{"compound": "K2TiBrCl5", "space_group": "I4mm", "method": "HSE06", "cell volume per atom [Å³ per atom]": 28.2}